Compound & Symmetry & Case & Theory & Remark & Surface energy γ [J m-2] \\
\hline
tetragonal Cs₂Cd₆Te₇(1 1 0) & P4₂nm & - & r2SCAN+rVV10 & may be polar & 0.3 \\
monoclinic Th₂ZrO₆(1 1 -2) & C2/c & - & r2SCAN & - & 0.9 \\
In2Ga13RhO24 & P-1 & (110) surface & r2SCAN & - & 0.7 \\
CsSc2S3 & P-3m1 & (0001) surface & PBEsol & - & 0.3 \\
monoclinic Cs₂CaSnI₆(2 1 1) & P2₁/c & - & r2SCAN+rVV10 & - & 0.2 \\
rhombohedral NiIn₈Se₇(0001) & R3m & spin-unpolarized & r2SCAN+rVV10 & - & 0.2 \\
monoclinic Rb₈AuMo₈Sb₇O₄₈(1 0 0) & C2 & - & r2SCAN & - & 1.0 \\
rhombohedral Hf₂TaW₃(10-14) & R-3m & - & r2SCAN & - & 3.1 \\
tetragonal CsTa₈Ga₂Sb₄(0 0 1) & P4/mmm & - & r2SCAN & - & 0.2 \\
hexagonal K₂AuHgC₈(0001) & P-6m2 & - & r2SCAN & - & 0.1 \\
trigonal Al₃TaN₄(10-11) & P3m1 & - & r2SCAN & - & 2.3 \\
monoclinic Sc₆GeTe₅(1 0 -1) & C2/m & - & r2SCAN & - & 0.5 \\
tetragonal Cu₃AsSe₄(1 0 2) & I-42m & - & r2SCAN & - & 0.3 \\
cubic TlZn₂Cl₅(1 1 1) & Fd-3m & - & r2SCAN+rVV10 & - & 0.2 \\
orthorhombic ordered In₀.₃Al₀.₇Sb(0 6 1) & C222 & - & r2SCAN+rVV10 & - & 0.8 \\
monoclinic BiCu₁₆Zn₈Si₇Te₃₁I(1 1 1) & Cm & - & r2SCAN & may be polar & 0.3 \\
ReAlSi & I4mm & (001) surface & r2SCAN & may be polar & 2.5 \\
monoclinic WSi₂(0 4 1) & C2/c & - & r2SCAN & - & 2.0 \\
monoclinic ScZr₄Co₂Ni₃Sn₅(2 2 1) & C2 & - & r2SCAN & - & 1.8 \\
orthorhombic Ga₁₀Si₂O₁₉(0 2 1) & Cmc2₁ & - & r2SCAN & - & 0.9 \\
AgZn23O24 & C2/m & (101) surface & r2SCAN & - & 0.9 \\
rhombohedral Ni₃V₂O₈(12-32) & R-3m & - & r2SCAN & may be polar & 1.2 \\
tetragonal Sc₂Fe₃Si₅(2 0 1) & P4/mnc & - & r2SCAN & - & 1.9 \\
monoclinic Li₂LuYTe₄(1 0 1) & P2/m & - & r2SCAN+rVV10 & may be polar & 0.6 \\
CsBa2Sr2Ca2H5S4 & I4/mmm & (101) surface & r2SCAN & - & 0.6 \\
ScCoRhGa & F-43m & (100) surface & r2SCAN & - & 2.1 \\
Bi3Mn2SbSeS7 & P21/m & (10-3) surface & r2SCAN+rVV10 & - & 0.5 \\
HfN2 & Pa-3 & (100) surface & r2SCAN & - & 1.3 \\
monoclinic AgAuSe(1 0 -1) & P2₁/m & - & r2SCAN & - & 0.2 \\
tetragonal TiNiAu(1 1 1) & P4/nmm & spin-unpolarized & r2SCAN+rVV10 & - & 2.0 \\
CaNi2Zn3 & P6/mmm & (11-21) surface, no spin & r2SCAN & - & 1.3 \\
MgCoAlO4 & P4122 & (210) surface, no spin & r2SCAN & - & 1.9 \\